At the HSE06 hybrid DFT level, MgHg2ZnTe4 (#121) shows a calculated energy band gap of 1.21 eV.